With DFT (r2SCAN), we obtain for an N dangling bond backed by three Ga, with the N replaced by Se, near the Al2O3/Al0.25Ga0.75N(0001) interface (1.2 Å into the Al0.25Ga0.75N from its (000-1) nitrogen-face interface with Al2O3 (interface 2)) (remark: one site in one model; not checked against measurements) a passivation reaction energy (negative if exothermic) exchanging atoms with trigonal Se and N2 molecules (Fermi level at mid-gap of Al0.25Ga0.75N) of -1.04 eV.